Formula, Symmetry, System, Method, Remark, Result
GeSi3, P-4m2, "Ca on Si's site, an ordered alloy, on the 2g site with 2 Si + 2 Ge neighbours at a mean 2.38 Å", DD-RSH-CAM, may be too deep; this method missed its lab check on levels, zero-phonon line for electron capture in charge state 0 0.47 eV
neutral Cs atom interacting with a neutral Bi atom in vacuum, -, "lowest electronic state found, positive when Bi carries the partial positive charge", scalar-relativistic r²SCAN, -, dipole moment at a separation of 1.5 Å -4.97 D; dipole moment at a separation of 1.6 Å -5.19 D; dipole moment at a separation of 1.8 Å -5.51 D; dipole moment at a separation of 2 Å -5.81 D; dipole moment at a separation of 2.2 Å -6.21 D; dipole moment at a separation of 2.4 Å -6.74 D
"In-Ga-Zn oxide (amorphous, 1:3:2 metal atomic ratio)", -, "O atom (neighbours Ga at 1.84 Å (which has 3 O), Ga at 1.89 Å (4 O), Zn at 2.01 Å (4 O); 1.87 Å from the defect) at an O vacancy holding one H (charge -1; as H on metal; the missing O was bonded to 3 Ga; nearest metals Ga at 1.4 Å, In at 2.1 Å, Zn at 2.4 Å, Ga at 3.3 Å and Ga at 3.4 Å)", r2SCAN meta-GGA, "such values missed their lab check; a learned potential made the glass; metals trap two of the electrons, and in HSE06 such forms are almost never as stable as charge +1; the sign means little, as η is near 1", ¹⁷O quadrupole coupling constant (C_Q) 4.27 MHz; asymmetry parameter η of the electric field gradient tensor 0.93
reaction cyclo[CH(SiCl)CHCHCHCH]* → cyclo[CH(Si)CHCHCHCH]* + Cl* on Si/Ti-terminated C54-TiSi2(131) (axes a < b < c), -, -, harmonic transition-state theory on RPBE//rev-vdW-DF2, "the barrier may be too low, as DFT didn't follow the whole path", "log10 k_f(200 °C) in s⁻¹ 8.8; log10 k_f(300 °C) in s⁻¹ 9.5; log10 k_f(400 °C) in s⁻¹ 9.9; log10 of the site-normalized backward rate constant in s⁻¹ at unit coverages, 300 °C -3.3"